Calculated properties

When Y4N2Te2S (#12) is calculated with r2SCAN + SOC (remark: The undoped crystal's own electrons and holes change the coefficient by 10 μV/K or more up to 10¹⁸ per cm³ at 900 K, and the second set's often at heavier doping and lower temperature too. Those values hang on the gap, and on giving electrons and holes the same relaxation time. r2SCAN usually makes a gap too narrow. HSE06 gives these bands a gap of 1.51 eV), the number density of carriers of each sign without doping at 600 K is 2.1e+15 per cm³ and the number density of carriers of each sign without doping at 900 K is 1.6e+17 per cm³. When PrLiGe (#189) is calculated with r2SCAN + SOC (remark: The undoped crystal's own electrons and holes change the coefficient by 10 μV/K or more up to 10²⁰ per cm³ at 300 K, up to 10²⁰ at 600 K and up to 10²¹ at 900 K, and the second set's often at heavier doping and lower temperature too. Those values, of which some even have their sign reversed, hang on the overlap, and on giving electrons and holes the same relaxation time. r2SCAN can close a real gap. In the DFT code and without spin-orbit coupling, HSE06 gives these bands no gap), the number density of carriers of each sign without doping at 300 K is 1e+19 per cm³, the number density of carriers of each sign without doping at 600 K is 4e+19 per cm³ and the number density of carriers of each sign without doping at 900 K is 1e+20 per cm³. When HfCuGe (I4/mmm) is calculated with HSE06 + SOC, the number density of carriers of each sign without doping at 300 K is 4.9e+21 per cm³, the number density of carriers of each sign without doping at 600 K is 4.9e+21 per cm³ and the number density of carriers of each sign without doping at 900 K is 5e+21 per cm³. When BiCa4NTe (#63) is calculated with HSE06 + SOC, the number density of carriers of each sign without doping at 600 K is 3.1e+15 per cm³ and the number density of carriers of each sign without doping at 900 K is 1.1e+17 per cm³. We ran r2SCAN + SOC on Ba3ThSe7 (Imm2) (remark: The undoped crystal's own electrons and holes change the coefficient by 10 μV/K or more up to 10¹⁹ per cm³ at 900 K, and the second set's often at heavier doping and lower temperature too. Those values hang on the gap, and on giving electrons and holes the same relaxation time. r2SCAN usually makes a gap too narrow. HSE06 gives these bands a gap of 1.72 eV) and found that its number density of carriers of each sign without doping at 600 K is 2.9e+15 per cm³ and its number density of carriers of each sign without doping at 900 K is 2.5e+17 per cm³. When Cu2BaSiTe4 (#23) is calculated with HSE06 + SOC, the number density of carriers of each sign without doping at 300 K is 7.1e+13 per cm³, the number density of carriers of each sign without doping at 600 K is 6e+16 per cm³ and the number density of carriers of each sign without doping at 900 K is 7.5e+17 per cm³. When ZnCdTe2 (#8) is calculated with HSE06 + SOC, the number density of carriers of each sign without doping at 900 K is 8.1e+14 per cm³. When Cd2HgO3 (#44) is calculated with r2SCAN + SOC (remark: The undoped crystal's own electrons and holes change the coefficient by 10 μV/K or more up to 10²⁰ per cm³ at 300 K, up to 10²⁰ at 600 K and up to 10²¹ at 900 K, and the second set's often at heavier doping and lower temperature too. Those values, of which some even have their sign reversed, hang on the gap, and on giving electrons and holes the same relaxation time. r2SCAN usually makes a gap too narrow. HSE06 gives these bands a gap of 0.29 eV), the number density of carriers of each sign without doping at 300 K is 9.7e+18 per cm³, the number density of carriers of each sign without doping at 600 K is 3.8e+19 per cm³ and the number density of carriers of each sign without doping at 900 K is 7.8e+19 per cm³. When GaRh2Ta2Sb (#122) is calculated with HSE06 + SOC, the number density of carriers of each sign without doping at 600 K is 3.3e+14 per cm³ and the number density of carriers of each sign without doping at 900 K is 6e+16 per cm³. When Bi2Pb2Se5 (#164) is calculated with r2SCAN + SOC (remark: The undoped crystal's own electrons and holes change the coefficient by 10 μV/K or more up to 10¹⁸ per cm³ at 300 K, up to 10¹⁹ at 600 K and up to 10²⁰ at 900 K, and the second set's often at heavier doping and lower temperature too. Those values hang on the gap, and on giving electrons and holes the same relaxation time. r2SCAN usually makes a gap too narrow. HSE06 gives these bands a gap of 0.30 eV), the number density of carriers of each sign without doping at 300 K is 8.8e+16 per cm³, the number density of carriers of each sign without doping at 600 K is 2.7e+18 per cm³ and the number density of carriers of each sign without doping at 900 K is 1.4e+19 per cm³. When TlC3H2S (#2) is calculated with r2SCAN + SOC, the number density of carriers of each sign without doping at 900 K is 7.4e+15 per cm³. When Hg4Te3Se (#31) is calculated with HSE06 + SOC, the number density of carriers of each sign without doping at 300 K is 9.3e+17 per cm³, the number density of carriers of each sign without doping at 600 K is 3.6e+18 per cm³ and the number density of carriers of each sign without doping at 900 K is 7.9e+18 per cm³. When TiHf2S6 (#12) is calculated with r2SCAN + SOC (remark: The undoped crystal's own electrons and holes change the coefficient by 10 μV/K or more up to 10¹⁸ per cm³ at 600 K and up to 10¹⁹ at 900 K, and the second set's often at heavier doping and lower temperature too. Those values hang on the gap, and on giving electrons and holes the same relaxation time. r2SCAN usually makes a gap too narrow. HSE06 gives these bands a gap of 1.28 eV), the number density of carriers of each sign without doping at 600 K is 2.9e+17 per cm³ and the number density of carriers of each sign without doping at 900 K is 5.1e+18 per cm³. When La4N2Se2S (C2/m) is calculated with r2SCAN + SOC (remark: The undoped crystal's own electrons and holes change the coefficient by 10 μV/K or more up to 10¹⁸ per cm³ at 900 K, and the second set's often at heavier doping and lower temperature too. Those values hang on the gap, and on giving electrons and holes the same relaxation time. r2SCAN usually makes a gap too narrow. HSE06 gives these bands a gap of 1.62 eV), the number density of carriers of each sign without doping at 600 K is 1.4e+15 per cm³ and the number density of carriers of each sign without doping at 900 K is 1.3e+17 per cm³. When CaCdPb (P-62m) is calculated with HSE06 + SOC, the number density of carriers of each sign without doping at 300 K is 5.6e+20 per cm³, the number density of carriers of each sign without doping at 600 K is 5.7e+20 per cm³ and the number density of carriers of each sign without doping at 900 K is 6e+20 per cm³. When PdSi3P2 (#1) is calculated with r2SCAN + SOC (remark: The undoped crystal's own electrons and holes change the coefficient by 10 μV/K or more up to 10¹⁸ per cm³ at 300 K, up to 10¹⁹ at 600 K and up to 10²⁰ at 900 K, and the second set's often at heavier doping and lower temperature too. Those values, of which some even have their sign reversed, hang on the gap, and on giving electrons and holes the same relaxation time. r2SCAN usually makes a gap too narrow. HSE06 gives these bands a gap of 0.35 eV), the number density of carriers of each sign without doping at 300 K is 8.9e+17 per cm³, the number density of carriers of each sign without doping at 600 K is 8.5e+18 per cm³ and the number density of carriers of each sign without doping at 900 K is 2.7e+19 per cm³. We ran r2SCAN + SOC on BeCd3Se4 (#215) and found that its number density of carriers of each sign without doping at 900 K is 2.7e+15 per cm³. We ran r2SCAN + SOC on Sn3As2S6 (#147) (remark: The undoped crystal's own electrons and holes change the coefficient by 10 μV/K or more up to 10¹⁸ per cm³ at 600 K and up to 10¹⁹ at 900 K, and the second set's often at heavier doping and lower temperature too. Those values hang on the gap, and on giving electrons and holes the same relaxation time. r2SCAN usually makes a gap too narrow. HSE06 gives these bands a gap of 0.76 eV) and found that its number density of carriers of each sign without doping at 300 K is 1.9e+15 per cm³, its number density of carriers of each sign without doping at 600 K is 6.3e+17 per cm³ and its number density of carriers of each sign without doping at 900 K is 5.5e+18 per cm³. We ran r2SCAN + SOC on AuN2Te (#2) (remark: The undoped crystal's own electrons and holes change the coefficient by 10 μV/K or more up to 10¹⁸ per cm³ at 600 K and up to 10¹⁹ at 900 K, and the second set's often at heavier doping and lower temperature too. Those values hang on the gap, and on giving electrons and holes the same relaxation time. r2SCAN usually makes a gap too narrow. HSE06 gives these bands a gap of 1.13 eV) and found that its number density of carriers of each sign without doping at 600 K is 8.2e+16 per cm³ and its number density of carriers of each sign without doping at 900 K is 1.9e+18 per cm³. When AuSr2As (#225) is calculated with HSE06 + SOC, the number density of carriers of each sign without doping at 600 K is 6.5e+16 per cm³ and the number density of carriers of each sign without doping at 900 K is 1.5e+18 per cm³. We ran r2SCAN + SOC on tungstic oxide (WO3) (#204) (remark: The undoped crystal's own electrons and holes change the coefficient by 10 μV/K or more up to 10¹⁹ per cm³ at 900 K, and the second set's often at heavier doping and lower temperature too. Those values, of which some even have their sign reversed, hang on the gap, and on giving electrons and holes the same relaxation time. r2SCAN usually makes a gap too narrow. HSE06 gives these bands a gap of 1.89 eV) and found that its number density of carriers of each sign without doping at 600 K is 8.2e+15 per cm³ and its number density of carriers of each sign without doping at 900 K is 5.5e+17 per cm³. When CaAs (#189) is calculated with HSE06 + SOC, the number density of carriers of each sign without doping at 300 K is 4.9e+16 per cm³, the number density of carriers of each sign without doping at 600 K is 2.2e+18 per cm³ and the number density of carriers of each sign without doping at 900 K is 1.1e+19 per cm³. When Nb3AgO8 (#72) is calculated with r2SCAN + SOC, the number density of carriers of each sign without doping at 900 K is 6.8e+15 per cm³. We ran r2SCAN + SOC on InAgBaSe3 (#11) (remark: The undoped crystal's own electrons and holes change the coefficient by 10 μV/K or more up to 10¹⁸ per cm³ at 900 K, and the second set's often at heavier doping and lower temperature too. Those values hang on the gap, and on giving electrons and holes the same relaxation time. r2SCAN usually makes a gap too narrow. HSE06 gives these bands a gap of 1.30 eV) and found that its number density of carriers of each sign without doping at 600 K is 4.5e+15 per cm³ and its number density of carriers of each sign without doping at 900 K is 2.2e+17 per cm³. When SnAlSe2 (#140) is calculated with HSE06 + SOC, the number density of carriers of each sign without doping at 300 K is 1.4e+21 per cm³, the number density of carriers of each sign without doping at 600 K is 1.4e+21 per cm³ and the number density of carriers of each sign without doping at 900 K is 1.5e+21 per cm³. We ran HSE06 + SOC on Ca3Si2P4 (#14) and found that its number density of carriers of each sign without doping at 900 K is 7.9e+15 per cm³. When InAsS3 (#36) is calculated with r2SCAN + SOC (remark: The undoped crystal's own electrons and holes change the coefficient by 10 μV/K or more up to 10¹⁸ per cm³ at 900 K, and the second set's often at heavier doping and lower temperature too. Those values hang on the gap, and on giving electrons and holes the same relaxation time. r2SCAN usually makes a gap too narrow. HSE06 gives these bands a gap of 1.48 eV), the number density of carriers of each sign without doping at 600 K is 1.9e+15 per cm³ and the number density of carriers of each sign without doping at 900 K is 1.4e+17 per cm³. We ran r2SCAN + SOC on Cu2AgSbS4 (#121) (remark: The undoped crystal's own electrons and holes change the coefficient by 10 μV/K or more up to 10¹⁹ per cm³ at 300 K, up to 10²⁰ at 600 K and up to 10²⁰ at 900 K, and the second set's often at heavier doping and lower temperature too. Those values, of which some even have their sign reversed, hang on the gap, and on giving electrons and holes the same relaxation time. r2SCAN usually makes a gap too narrow. HSE06 gives these bands a gap of 0.72 eV) and found that its number density of carriers of each sign without doping at 300 K is 1.3e+18 per cm³, its number density of carriers of each sign without doping at 600 K is 9.1e+18 per cm³ and its number density of carriers of each sign without doping at 900 K is 4e+19 per cm³. When Ag4K2S3 (#12) is calculated with r2SCAN + SOC (remark: The undoped crystal's own electrons and holes change the coefficient by 10 μV/K or more up to 10¹⁹ per cm³ at 600 K and up to 10¹⁹ at 900 K, and the second set's often at heavier doping and lower temperature too. Those values hang on the gap, and on giving electrons and holes the same relaxation time. r2SCAN usually makes a gap too narrow. HSE06 gives these bands a gap of 0.88 eV), the number density of carriers of each sign without doping at 300 K is 7.4e+15 per cm³, the number density of carriers of each sign without doping at 600 K is 9.1e+17 per cm³ and the number density of carriers of each sign without doping at 900 K is 6.3e+18 per cm³. We ran r2SCAN + SOC on Zn2TeSe (R3m) (remark: The undoped crystal's own electrons and holes change the coefficient by 10 μV/K or more up to 10¹⁸ per cm³ at 900 K, and the second set's often at heavier doping and lower temperature too. Those values hang on the gap, and on giving electrons and holes the same relaxation time. r2SCAN usually makes a gap too narrow. HSE06 gives these bands a gap of 1.26 eV) and found that its number density of carriers of each sign without doping at 600 K is 3.7e+15 per cm³ and its number density of carriers of each sign without doping at 900 K is 1.1e+17 per cm³. We ran r2SCAN + SOC on L12 Al3Ho (remark: The undoped crystal's own electrons and holes change the coefficient by 10 μV/K or more up to 10²¹ per cm³ at 300 K, up to 10²¹ at 600 K and up to 10²¹ at 900 K, and the second set's often at heavier doping and lower temperature too. Those values, of which some even have their sign reversed, hang on the overlap, and on giving electrons and holes the same relaxation time. r2SCAN can close a real gap. In the DFT code and without spin-orbit coupling, HSE06 gives these bands no gap) and found that its number density of carriers of each sign without doping at 300 K is 5.5e+21 per cm³, its number density of carriers of each sign without doping at 600 K is 5.6e+21 per cm³ and its number density of carriers of each sign without doping at 900 K is 5.6e+21 per cm³. We ran r2SCAN + SOC on TlRbO2 (#166) (remark: The undoped crystal's own electrons and holes change the coefficient by 10 μV/K or more up to 10¹⁸ per cm³ at 900 K, and the second set's often at heavier doping and lower temperature too. Those values hang on the gap, and on giving electrons and holes the same relaxation time. r2SCAN usually makes a gap too narrow. HSE06 gives these bands a gap of 2.02 eV) and found that its number density of carriers of each sign without doping at 900 K is 8.6e+16 per cm³.